{"compound": "Ca3AlO", "space_group": "Pm-3m, No. 221", "system": "ε_[110] = -1%, uniaxial", "method": "MACE-MPA-0 (machine-learned potential)", "lowest q = 0 optical phonon frequency ν_opt (minus sign if imaginary) [cm-1]": 121.9}
{"compound": "Cu3Au-type VPt3", "system": "ε_[111] = +1%, uniaxial", "method": "DFT-PBEsol", "lowest q = 0 optical phonon frequency ν_opt (minus sign if imaginary) [cm-1]": 109.8}
{"compound": "ScNbGa", "space_group": "P4/nmm, No. 129", "method": "DFT-HSE06", "lowest q = 0 optical phonon frequency ν_opt (minus sign if imaginary) [cm-1]": 114.2}
{"compound": "Mg2Pd3Sb", "space_group": "P-3m1, No. 164", "system": "under biaxial strain of +1.2% in the (0001) plane", "method": "PET-MAD-S 1.6 (machine-learned potential)", "lowest q = 0 optical phonon frequency ν_opt (minus sign if imaginary) [cm-1]": 65.26}
{"compound": "antimony sulfide", "space_group": "Pmn21, No. 31", "method": "r2SCAN+D3(BJ)", "lowest q = 0 optical phonon frequency ν_opt (minus sign if imaginary) [cm-1]": 33.82}
{"compound": "Na4Au2PBi", "space_group": "Amm2, No. 38", "method": "DFT-PBEsol", "lowest q = 0 optical phonon frequency ν_opt (minus sign if imaginary) [cm-1]": 40.14}
{"compound": "CaPd2P4", "space_group": "I4/mmm, No. 139", "method": "DFT-r2SCAN", "lowest q = 0 optical phonon frequency ν_opt (minus sign if imaginary) [cm-1]": 66.18}
{"compound": "Co3Si", "space_group": "P63/mmc", "system": "+1% biaxial strain in the (10-10) plane", "method": "DFT-PBEsol", "lowest q = 0 optical phonon frequency ν_opt (minus sign if imaginary) [cm-1]": 49.39}
{"compound": "dipotassium tungstate", "space_group": "Fd-3m, No. 227", "method": "DFT-PBEsol", "lowest q = 0 optical phonon frequency ν_opt (minus sign if imaginary) [cm-1]": 64.47, "direction-averaged optical dielectric constant": 2.774, "Tr(κL)/3 at room temperature [W/(m·K)]": 1.336, "orientation-averaged phonon thermal conductivity at room temperature for isotopically pure material [W/(m·K)]": 1.339, "orientationally averaged refractive index in the long-wavelength limit": 1.665, "ne − no": 0.000}
{"compound": "Rb2Cd2SnTe4", "space_group": "C2/m, No. 12", "method": "DFT-r2SCAN", "lowest q = 0 optical phonon frequency ν_opt (minus sign if imaginary) [cm-1]": 20.59, "direction-averaged optical dielectric constant": 7.096, "orientationally averaged refractive index in the long-wavelength limit": 2.664}
{"compound": "zinc silicon arsenide", "space_group": "R3m, No. 160", "method": "DFT-r2SCAN", "remark": "metallic, and in good metals electrons carry most of the heat; the lattice part leaves out scattering by electrons, so may be too high", "lowest q = 0 optical phonon frequency ν_opt (minus sign if imaginary) [cm-1]": 67.34, "Tr(κL)/3 at room temperature [W/(m·K)]": 18.23, "κL (⊥ c, 300 K) [W/(m·K)]": 20.56, "phonon thermal conductivity along the c-axis at room temperature [W/(m·K)]": 13.58, "orientation-averaged phonon thermal conductivity at room temperature for isotopically pure material [W/(m·K)]": 18.64, "experimental value": "ZnSiAs2 (I-42d): thermal conductivity 0.14 W/(cm K) (300 K)"}
{"compound": "PbNb2O6", "space_group": "C2/m", "method": "MACE-MPA-0 (machine-learned potential)", "lowest q = 0 optical phonon frequency ν_opt (minus sign if imaginary) [cm-1]": 50.80}
{"compound": "InRhPdZn", "space_group": "F-43m, No. 216", "method": "WC", "lowest q = 0 optical phonon frequency ν_opt (minus sign if imaginary) [cm-1]": 140.3}
{"compound": "Cu2Al", "space_group": "P21/m, No. 11", "method": "DFT-r2SCAN", "lowest q = 0 optical phonon frequency ν_opt (minus sign if imaginary) [cm-1]": 69.68}
{"compound": "HgZn4Te5", "space_group": "R3m", "system": "at 1.5 GPa", "method": "DFT-HSE06", "lowest q = 0 optical phonon frequency ν_opt (minus sign if imaginary) [cm-1]": 22.16}
{"compound": "VNb4", "space_group": "C2/m", "method": "PET-OMat-S (machine-learned potential)", "lowest q = 0 optical phonon frequency ν_opt (minus sign if imaginary) [cm-1]": 83.20}
{"compound": "CuSc2O", "space_group": "R3m, No. 160", "method": "SevenNet-0 (machine-learned potential)", "lowest q = 0 optical phonon frequency ν_opt (minus sign if imaginary) [cm-1]": 123.5}
{"compound": "La2CoRh2Ni", "space_group": "C2/m, No. 12", "method": "DFT-HSE06", "lowest q = 0 optical phonon frequency ν_opt (minus sign if imaginary) [cm-1]": 86.72}
{"compound": "LaHSe2", "space_group": "P21/m, No. 11", "system": "lattice fixed to that of LaHS2", "method": "DFT-PBEsol", "lowest q = 0 optical phonon frequency ν_opt (minus sign if imaginary) [cm-1]": -188.7, "direction-averaged optical dielectric constant": 7.580, "orientationally averaged refractive index in the long-wavelength limit": 2.753}
{"compound": "K3VSe4", "space_group": "I-43m, No. 217", "method": "DFT (LDA)", "lowest q = 0 optical phonon frequency ν_opt (minus sign if imaginary) [cm-1]": 64.26}
{"compound": "CuSn2", "space_group": "Fm-3m, No. 225", "method": "vdW-DF-cx", "lowest q = 0 optical phonon frequency ν_opt (minus sign if imaginary) [cm-1]": 115.0}
{"compound": "MgTe", "space_group": "R-3m", "method": "r2SCAN+D3(BJ)", "lowest q = 0 optical phonon frequency ν_opt (minus sign if imaginary) [cm-1]": 63.84}
{"compound": "TiSiC2", "space_group": "P63mc, No. 186", "system": "under an applied pressure of 20 GPa", "method": "DFT-PBEsol", "lowest q = 0 optical phonon frequency ν_opt (minus sign if imaginary) [cm-1]": 110.1}
{"compound": "Ca2SrBr6", "space_group": "P-62m, No. 189", "method": "DFT-r2SCAN", "lowest q = 0 optical phonon frequency ν_opt (minus sign if imaginary) [cm-1]": -75.90}
{"compound": "BaBO3", "space_group": "P1", "method": "DFT-r2SCAN", "lowest q = 0 optical phonon frequency ν_opt (minus sign if imaginary) [cm-1]": 50.73, "direction-averaged optical dielectric constant": 2.792, "orientationally averaged refractive index in the long-wavelength limit": 1.671}
{"compound": "ZrSnSe2Te2", "space_group": "P3m1, No. 156", "method": "r2SCAN+rVV10", "lowest q = 0 optical phonon frequency ν_opt (minus sign if imaginary) [cm-1]": 21.07}
{"compound": "ordered Ba0.5Sr1.5Zn", "space_group": "P4mm, No. 99", "system": "ε_[001] = +2%, uniaxial", "method": "DFT-r2SCAN", "lowest q = 0 optical phonon frequency ν_opt (minus sign if imaginary) [cm-1]": 28.01}
{"compound": "TaBS", "space_group": "R-3m, No. 166", "system": "lattice fixed to that of TaBSe", "method": "rVV10", "lowest q = 0 optical phonon frequency ν_opt (minus sign if imaginary) [cm-1]": 100.7}
{"compound": "TiCu2", "space_group": "Fd-3m, No. 227", "method": "DFT-PBEsol", "lowest q = 0 optical phonon frequency ν_opt (minus sign if imaginary) [cm-1]": 105.8}
{"compound": "fergusonite lutetium niobate", "space_group": "C2/c, No. 15", "system": "under biaxial strain of +1% in the (001) plane", "method": "DFT-r2SCAN", "lowest q = 0 optical phonon frequency ν_opt (minus sign if imaginary) [cm-1]": 108.8}
{"compound": "ordered Ta1.5Nb0.5Re", "space_group": "P4/mmm, No. 123", "method": "DFT-PBEsol", "lowest q = 0 optical phonon frequency ν_opt (minus sign if imaginary) [cm-1]": 87.05}
{"compound": "WTlOBr4", "space_group": "C2/m, No. 12", "system": "under biaxial strain of +1.6% in the (100) plane", "method": "rVV10", "lowest q = 0 optical phonon frequency ν_opt (minus sign if imaginary) [cm-1]": -56.03}